DFT results

Q: What does r²SCAN+rVV10 give for Zn3Se2S (Cc)?
A: The shear modulus is 32 GPa and the Young modulus is 83 GPa.

Task: estimate the r²SCAN with independent particles and HSE06's gap result for trigonal Sr2SbAs3O12 (#162) (gap: HSE06, wavelength: 589, thickness: 500).
Answer: variation of the optical absorption onset with polarisation 0.19 eV, α at λ = 589 nm 0.00 per μm, photovoltaic efficiency limit for an absorber thickness of 500 nm 0.0 %, independent-particle electronic dielectric constant 3.17 and ν_d 55.0

Q: What does DFT (r2SCAN) give for a (001)-oriented surface of monoclinic PbSi2O5 (#14)?
A: The ionisation energy is 5.8 eV.

Task: estimate the hybrid DFT (HSE06) result for orthorhombic Li2Ca2SiTe (#26).
Answer: calculated minimum direct band gap 0.58 eV and calculated band-gap energy (incl. SOC) 0.57 eV